hybrid DFT (HSE06) gives a neutral Cu-site vacancy (site 3 of 3) in Ba2Cu4GeSb3 (space group P-4m2) (relative to the pure elements, supercell of 30 atoms) (remark: doubtful: it includes the strain energy of another functional's geometry) a formation energy E_f of 0.77 eV.
hybrid DFT (HSE06) predicts that a neutral O interstitial defect in Ta7Ir (space group Pm-3) (Ir-rich limit, 32-atom supercell) (remark: doubtful: it includes the strain energy of another functional's geometry) has a formation energy E_f of -2.05 eV.
DFT (PBEsol) predicts that a neutral Sr interstitial in SrSe2 (space group C2/c) (24-atom cell, Se-rich) has a formation energy E_f of 2.95 eV.
BLYP predicts that a neutral Se-site vacancy in Rb5RhSeO2 (space group P4/mmm) (relative to the pure elements, supercell of 36 atoms) (remark: doubtful: it includes the strain energy of another functional's geometry) has a formation energy E_f of 5.48 eV.
hybrid DFT (HSE06) predicts that a neutral F-site vacancy (site 1 of 2) in Fr2AsOF5 (space group I4mm) (relative to the pure elements, supercell of 36 atoms) (remark: doubtful: it includes the strain energy of another functional's geometry) has a formation energy E_f of 4.14 eV.
PET-MAD-S 1.6 (machine-learned potential) predicts that a neutral N interstitial defect in NiCuAl (space group I4mm) (relative to the pure elements, supercell of 27 atoms) has a formation energy E_f of 1.41 eV.
r2SCAN+SOC gives a neutral Rh-site vacancy in ScRhGaAl4 (space group P4/mmm) (relative to the pure elements, supercell of 28 atoms) a formation energy E_f of 3.91 eV.
optB86b-vdW gives a neutral Mg-on-In antisite (site 1 of 2) in MgIn2HfO6 (space group R3) (relative to the pure elements, supercell of 40 atoms) (remark: doubtful: it includes the strain energy of another functional's geometry) a formation energy E_f of -0.53 eV.